DFT results

r2SCAN+D3(BJ) run on Cs2CuAgO2 [Fmmm] finished: energy of mixing from CsAgO and CsCuO in the I4/mmm structure = -7.240 meV/atom
r2SCAN+D3(BJ) run on Cs4Cu3AgO4 [Fmm2] finished: energy of mixing from CsAgO and CsCuO in the I4/mmm structure = -0.430 meV/atom